Computed values

## amorphous indium gallium oxide with an atomic In:Ga ratio of 1:1, H atom (of a hydroxyl; nearest O at 0.989 and 2.60 Å; its O has Ga at 1.91 Å (which has 5 O), Ga at 1.99 Å (5 O)) at interstitial H (charge -1; as a hydroxyl; nearest metals In at 2.4 Å, Ga at 2.4 Å, Ga at 2.5 Å, Ga at 2.8 Å and Ga at 3.1 Å)
HSE06 on r²SCAN geometries results
remark: such values missed their lab check, which had only other elements; a learned potential made the glass; it may ionize in a larger cell; metals trap two of the electrons, and in HSE06 such forms are almost never as stable as charge +1
²H quadrupole coupling constant C_Q: 0.240 MHz
quadrupole asymmetry parameter η: 0.01

## rock salt ZnO with Na on 4.17% of the cation sites and Al on 4.17% of the cation sites, stress-free, one quasi-random Zn44Na2Al2O48 cell
r²SCAN+rVV10 results
V/N_cation: 19.23 Å^3

## hexagonal Ti2AlC in No. 194, vacancy-mediated Ge diffusion, replacing aluminum, with an aluminum-site vacancy as its partner
PBEsol on r²SCAN geometries results
remark: the same calculation in r2SCAN missed its lab check
extrinsic diffusion activation energy (fixed vacancy concentration): 0.78 eV

## amorphous In-Ga-Zn-O (In:Ga:Zn = 1:3:6), Ga atom (with a share of the trapped electrons; neighbours O at 1.86, 1.91 and 1.93 Å; nearest metal Ga at 2.43 Å; 2.82 Å from the defect) at an O vacancy holding one H (charge -1; as H on metal; the missing O was bonded to 1 Ga and 3 Zn; nearest metals Zn at 1.9 Å, Zn at 2.0 Å, Ga at 2.1 Å, Zn at 2.7 Å and Ga at 2.8 Å)
r2SCAN results
remark: not checked against measurements; a learned potential made the glass; metals trap two of the electrons, and in HSE06 such forms are almost never as stable as charge +1; without the cell's charged background, about 0.2 eV higher per unit of positive charge; with the core hole its sign may differ
initial-state Ga 1s core-level binding energy shift relative to the Ga average in the defect-free film: 0.20 eV
initial-state contribution to the Ga 1s binding energy shift, referenced to the same atom with no defect present: 0.09 eV

## F-covered monoclinic HfO2(-111), 18.3 F atoms/nm², reaction Hf(C2H5)* + 3 F* → Hf vacancy + HfF3(C2H5)(g) at a top Hf atom (originally bonded to 6 F; already out on the surface, 6.3 Å from its lattice site), reconstructed surface, 1.31 nm² cell
RPBE//r²SCAN+rVV10 results
remark: not checked against measurements; the surface has many rebuilt forms, and lower ones may exist; the surface is metastable, as it has a lower form
etch product desorption energy: 0.72 eV

## β-Si3N4(10-10) with 4.5 NH2 and 4.5 NH per nm², Cl atom (bonded to Al; accepting 2 H bonds from N) of intact adsorbed AlMe2Cl, coverage 0.76 per nm²
r²SCAN ΔSCF on r²SCAN+rVV10 geometries results
remark: its lab check passed, but had no case like this
binding energy E_b of the chlorine 2p3/2 level with respect to the vacuum level of the surface without adsorbates (calibrated to one measured line): 203.19 eV

## Si2H6 on Mo(321) with 6.3 preadsorbed Br atoms per nm², cell cross-section 1.11 nm^2
r²SCAN+rVV10//rev-vdW-DF2 results
remark: the same calculation in rev-vdW-DF2 missed its lab check on clean surfaces; an adsorbed state may be short-lived; it may split as it lands
surface binding energy of the adsorbate, E_b (negative if bound): -1.42 eV
adsorption energy relative to that on the clean surface (positive = destabilized): 1.75 eV

## amorphous indium gallium oxide with an atomic In:Ga ratio of 3:1, O atom (bonded to 2 In and 1 Ga; to 2 In and 2 Ga without the defect; 3.22 Å from the defect) at an O vacancy (charge +2; the missing O was bonded to 3 In; nearest metals In at 2.2 Å, In at 2.3 Å, In at 2.4 Å, Ga at 3.6 Å and Ga at 3.8 Å)
r2SCAN results
remark: such values missed their lab check; a learned potential made the glass; includes a lasting rearrangement of the glass
oxygen-17 quadrupolar coupling C_Q: 4.78 MHz
quadrupole asymmetry parameter η: 0.41

## Rh(111) with 1.0 F per nm² on its terrace, etch step *RhF3 + *F → RhF4(g) (the Rh is an adatom, and takes F from the terrace), 0.99 nm² cell
transition-state theory on r²SCAN+rVV10 results
remark: not checked against measurements; a higher saddle may lie on the way; r2SCAN+rVV10's magnetism here may be an artefact; the initial surface has a lower form; the products lie above the transition state
log10 of the rate constant for crossing the barrier (in s⁻¹) at 25 °C: 8.3
log10 of the rate constant for crossing the barrier (in s⁻¹) at 250 °C: 10.4
log10 of the rate constant for crossing the barrier (in s⁻¹) at 600 °C: 11.5

## reaction Cu(P(CH3)3)(Cp)* → Cu(cyclo[CCHCHCHCH])(P(CH3)3)* + H* on Al/Cu-terminated θ-CuAl2(101)
rev-vdW-DF2 results
remark: this method missed its lab check
transition-state energy referenced to the vapor-phase reactant: -0.56 eV

## α-quartz GeO2 in No. 152, F_O-Al_Ge associate, charge -1, spin 1/2, about C1 symmetry, nucleus: Al with 3 O at 1.72 to 1.74 Å and 1 F at 1.73 Å, part of the defect, 3.28 Å from the atom with the most spin
r²SCAN on HSE06 geometries results
remark: this charge is never the stable one; the isotropic part lacks core polarization
a_iso(²⁷Al): 1.34 MHz
²⁷Al anisotropic hyperfine constant b (A∥ = a + 2b): 0.57 MHz

## I in place of one Ru atom 2.3 Å below the Ru(10-11) surface
rev-vdW-DF2 results
remark: this method missed its lab check on pure metals
ΔE for host + HI(g) → host with I replacing one Ru + ½ H2(g) + Ru(s): 3.75 eV
segregation energy ΔE_seg referenced to a like site 4.4 Å beneath the surface (negative values favour this site): 0.26 eV